Calculated properties

compound & symmetry & case & method & remark & result \\
\hline
InAlP2 (indium aluminum phosphide) & #115 & P-site Te (Te_P) & r²SCAN with HSE06 band edges & a further charge may be stable; this method missed its lab check & q_max (stable charge states) 1 e; lowest stable charge state 0.00 e \\
Si2CN4 & #41 & Si-site vanadium & r²SCAN with HSE06 band edges & this method missed its lab check & q_max (stable charge states) 1 e \\
InAl7N8 (indium aluminum nitride) & #8 & In-site Pt (Pt_In), atomically ordered alloy & DFT-HSE06 & - & q_max (stable charge states) 2 e; lowest stable charge state -3 e \\
2H-WSe2 & #194 & interstitial Al atom (Al_i) & DD-RSH-CAM & a lower state may be missing; a further charge may be stable; this method missed its lab check & q_max (stable charge states) 2 e \\
3R-MoS2 & - & Mo-site Pt (Pt_Mo) & DD-RSH-CAM & - & q_max (stable charge states) 0.00 e \\
rhombohedral TiBaO3 & - & interstitial Ni atom (Ni_i) & r²SCAN with HSE06 band edges & a lower state may be missing; a further charge may be stable & q_max (stable charge states) 4 e; lowest stable charge state 0.00 e \\
MgZn3Se4 (magnesium zinc selenide) & #215 & Mg-site vanadium, atomically ordered alloy & r²SCAN with HSE06 band edges & a further charge may be stable; this method missed its lab check & q_max (stable charge states) 1 e; lowest stable charge state 0.00 e \\
rhombohedral LaAlO3 & R-3c & interstitial W & DFT-HSE06 & a lower state may be missing; the guest may have taken a host atom's site; this method missed its lab check & q_max (stable charge states) 6 e \\
HfSiO4 & #141 & Si-site Nb (Nb_Si) & DD-RSH-CAM & a further charge may be stable; this method missed its lab check & q_max (stable charge states) 1 e \\
InAl3P4 (indium aluminum phosphide) & #215 & In-site Cd (Cd_In), atomically ordered alloy & DFT-HSE06 & a further charge may be stable; not checked against measurements & q_max (stable charge states) 0.00 e; lowest stable charge state -1 e \\
Ga3AlP4 & P-43m & interstitial Ta, an ordered alloy & DFT-HSE06 & a lower state may be missing; this method missed its lab check & q_max (stable charge states) 2 e; lowest stable charge state -1 e \\
galena (PbS) & - & S-site Br (Br_S) & r²SCAN+rVV10 with HSE06 band edges & a further charge may be stable; this method missed its lab check & q_max (stable charge states) 1 e; lowest stable charge state 0.00 e \\
MgZnSe2 & P-4m2 & Sc on Zn's site, an ordered alloy & DFT-HSE06 & a further charge may be stable; this method missed its lab check & q_max (stable charge states) 1 e; lowest stable charge state 0.00 e \\
InAl3As4 (indium aluminum arsenide) & #215 & In-site K (K_In), atomically ordered alloy & r²SCAN with HSE06 band edges & - & q_max (stable charge states) 1 e; lowest stable charge state -2 e \\
MgZn7Se8 (magnesium zinc selenide) & #216 & Zn-site Na (Na_Zn), ordered-alloy host, Wyckoff position 24g, coordinated by 4 Se atoms (mean bond length 2.46 Å) & DFT-HSE06 & a lower state may be missing; a further charge may be stable; not checked against measurements & q_max (stable charge states) 0.00 e; lowest stable charge state -1 e \\
rhombohedral Bi2Te3 & #166 & interstitial P atom (P_i) & r²SCAN+rVV10 with HSE06 band edges & a lower state may be missing; a further charge may be stable; this method missed its lab check & q_max (stable charge states) 3 e; lowest stable charge state -1 e \\
YAG (Al5Y3O12) & #230 & interstitial Fe atom (Fe_i) & DFT-HSE06 & a lower state may be missing; a charge may not be stable; the carriers may be the host's own; this method missed its lab check & q_max (stable charge states) 4 e \\
Ta3N5 & Cmcm & Se on N's site, on the 8f site with 3 Ta neighbours at a mean 2.01 Å & DFT-HSE06 & a further charge may be stable; this method missed its lab check & q_max (stable charge states) 5 e; lowest stable charge state 0.00 e \\
MgAl2O4 spinel & Fd-3m & Er on Mg's site & r²SCAN with HSE06 band edges & a further charge may be stable; this method missed its lab check & q_max (stable charge states) 1 e; lowest stable charge state 0.00 e \\
trigonal NbLiO3 & - & interstitial Ar atom (Ar_i) & r²SCAN with HSE06 band edges & the carriers may be the host's own; a lower state may be missing; the guest may have taken a host atom's site; a further charge may be stable & q_max (stable charge states) 4 e; lowest stable charge state 0.00 e \\
cristobalite-like GeSe2 & #122 & interstitial Pd atom (Pd_i) & r²SCAN+rVV10 with HSE06 band edges & a lower state may be missing; a charge may not be stable; a further charge may be stable & q_max (stable charge states) 2 e \\
Zn2SnO4 (zinc tin oxide) & #91 & interstitial Cu atom (Cu_i) & r²SCAN with HSE06 band edges & a lower state may be missing; the carriers may be the host's own; a charge may not be stable & q_max (stable charge states) 3 e \\
rutile GeO2 & P42/mnm & interstitial Ti & r²SCAN with HSE06 band edges & a lower state may be missing; a further charge may be stable & q_max (stable charge states) 4 e; lowest stable charge state 0.00 e \\
Al8SbAs7 & F-43m & interstitial H, an ordered alloy & DFT-HSE06 & a lower state may be missing & q_max (stable charge states) 1 e; lowest stable charge state -1 e \\
α-AlF$_{3}$ & R$\bar{3}$c & bismuth dopant on an aluminum site & DFT-HSE06 & the carriers may be the host's own; a charge may not be stable & q_max (stable charge states) 2 e \\
HfZrO4 (hafnium zirconium oxide) & #4 & Hf-site Au (Au_Hf), atomically ordered alloy & DFT-HSE06 & - & q_max (stable charge states) 1 e; lowest stable charge state -3 e \\
GaAlSb2 (gallium aluminum antimonide) & #115 & Al-site Hf (Hf_Al), atomically ordered alloy & r²SCAN+rVV10 with HSE06 band edges & this method missed its lab check & q_max (stable charge states) 1 e; lowest stable charge state 0.00 e \\
α-Si3N4 & - & Si-site C (C_Si), substitutional on Wyckoff letter c (multiplicity 6), nitrogen coordination number 4, mean neighbour distance 1.74 Å & DD-RSH-CAM & - & q_max (stable charge states) 1 e; lowest stable charge state -2 e \\
γ-InSe & #160 & interstitial Cr atom (Cr_i) & DD-RSH-CAM & a lower state may be missing; a further charge may be stable; this method missed its lab check & q_max (stable charge states) 2 e; lowest stable charge state 0.00 e \\
alpha-TeO2 & P41212 & Au on Te's site & DFT-HSE06 & a further charge may be stable & q_max (stable charge states) 1 e \\
Al4Sb3As & P-43m & C on As's site, an ordered alloy & DFT-HSE06 & not checked against measurements & q_max (stable charge states) 0.00 e; lowest stable charge state -1 e \\
single hydrogen atom adsorbed on a suspended BiOCl monolayer & - & - & dielectric-dependent range-separated hybrid r²SCAN & a further charge may be stable & upper end of the range of stable charges 0.00 e; most negative stable charge state -1 e \\